r2SCAN with semicore states run on low-density amorphous structure of InGaZnO4 at 4.75 grams per cubic centimetre, O atom (bonded to 1 In, 1 Ga and 1 Zn at 1.83 to 2.15 Å), pristine, quenched model 3 (remark: such values missed their lab check; a learned potential made the glass) finished: oxygen-17 quadrupolar coupling C_Q = 4.10 MHz
LAK on r2SCAN geometries run on amorphous Ga2O3 (a-Ga2O3), O atom (bonded to 4 Ga; 2.77 Å from the defect) at interstitial H (charge -1; as a hydroxyl; nearest metals Ga at 2.5 Å, Ga at 2.5 Å, Ga at 2.6 Å, Ga at 2.7 Å and Ga at 2.7 Å) (remark: such values missed their lab check; a learned potential made the glass; metals trap two of the electrons, and in HSE06 such forms are almost never as stable as charge +1; includes a lasting rearrangement of the glass) finished: oxygen-17 quadrupolar coupling C_Q = -4.07 MHz